Q: What does strained cells' levels (r²SCAN, without spin-orbit coupling) give for Ba2WO5 (Pnma)?
A: The electron deformation potential is 1.2 eV.

Task: estimate the strained cells' levels (r²SCAN, without spin-orbit coupling) result for ordered Ga0.5Al0.5Sb (P-4m2).
Answer: electron deformation potential 4.1 eV

Task: estimate the strained cells' levels (r²SCAN, without spin-orbit coupling) result for ZnGaAlO4 (Imma).
Answer: electron deformation potential 7.9 eV

Task: estimate the strained cells' levels (r²SCAN, without spin-orbit coupling) result for ilmenite-type ZnTiO3.
Answer: electron deformation potential 1.3 eV

Task: estimate the strained cells' levels (r²SCAN, without spin-orbit coupling) result for InGeSe3 (P-31m).
Answer: electron deformation potential 4.5 eV

Q: What does r2SCAN give for Cu2HgSiTe2S2 (C2) (temperature: 600, carriers: electrons, doping: 19)?
A: The electron deformation potential is 5.3 eV, the AMSET input high-frequency relative permittivity is 10.9, the static dielectric constant used in AMSET is 15.4, the effective polar-optical-phonon (POP) energy is 16 meV and the input longitudinal modulus for the AMSET calculation is 99 GPa.

Task: estimate the strained cells' levels (r²SCAN, without spin-orbit coupling) result for Cd2Sn2AsP3 (C2).
Answer: electron deformation potential 6.1 eV

Task: estimate the strained cells' levels (r²SCAN, without spin-orbit coupling) result for Mg2Ni3O8 (C2/m).
Answer: electron deformation potential 1.3 eV